DFT results

Crystal, Space group, Case, Theory, Remark, ¹⁷⁷Hf Fermi contact hyperfine interaction [MHz], ¹⁷⁷Hf anisotropic hyperfine parameter b (A∥ = a + 2b) [MHz]
monoclinic HfO2, P21/c, "Sn on Hf's site next to W on Hf's site, charge -2, spin 1, about C1 symmetry, nucleus: Hf with 7 O at 2.04 to 2.24 Å, 3.39 Å from the atom with the most spin", PBEsol on HSE06 geometries, hardly checked against measurements for such a metal; the isotropic part lacks core polarization, 10.7, 0.28